Q: What does PBEsol give for the (110) surface of tetragonal Hf₅NbFe₄ (space group P4/mmm, no. 123) (8.8 Å slab)?
A: The E_vac − EF is 4.29 eV.

Q: What does r²SCAN give for the (111) surface of cubic Y₂FeGa₆ (space group Fm3̄m, no. 225) (9.9 Å slab)?
A: The magnetic moment per atom is 0.29 μ_B/atom.

Task: estimate the HSE06 result for Sb substituting for S in Ti2S3 (space group R-3) (1 in 18).
Answer: substitution energy E_sub 2.60 eV

Q: What does HSE06 give for cubic Y₄Sb₃Bi (space group Pm3̄m, no. 221) (remark: doubtful: it includes the strain energy of another functional's geometry)?
A: The formation energy is -1.34 eV per atom.